First-principles data

Rb₃Mg₂Br₄F₇ (space group I4/mmm) | r2SCAN+rVV10 | net spin moment: 0.00 μB/atom
Zr₄HgF₂ (space group P-3m1) | r2SCAN | net spin moment: 0.00 μB/atom
TiCrB₃ (space group Cmcm) | PBE | net spin moment: 0.00 μB/atom
Li3V2O5 (space group P-1) | r2SCAN+U | net spin moment: 0.00 μB/atom
K₂CuAuCl₆ (space group I4/m) | HSEsol | net spin moment: 0.00 μB/atom
LaCoAl₃ (space group I4mm) | r2SCAN | net spin moment: 0.00 μB/atom
TiCCl₆F₂ (space group P-1) | r2SCAN+rVV10 | net spin moment: 0.00 μB/atom
RuO(PO₄) (space group P4/n) | r2SCAN | net spin moment: 0.00 μB/atom
Rb2Mn2HF5 (space group Cm) | r2SCAN+U | net spin moment: 0.00 μB/atom
KBePO₄ (potassium beryllium phosphate) (space group Pna2₁) | r2SCAN | net spin moment: 0.00 μB/atom
Cs₂SbS₂ (space group C2/m) | r2SCAN+rVV10 | net spin moment: 0.00 μB/atom
RbCuC₂ (space group P4₂/mmc) | r2SCAN | net spin moment: 0.00 μB/atom
Ra₂BiFeO₆ (space group Fm-3m) | r2SCAN+U | net spin moment: 0.00 μB/atom
Mn₃VO₄ (space group Pm-3m) | r2SCAN+U | net spin moment: 0.00 μB/atom
Na₂MgZnP₂ (space group P-4m2) | HSEsol | net spin moment: 0.00 μB/atom
KBiP2S6 (space group Pc) | r2SCAN+rVV10 | net spin moment: 0.00 μB/atom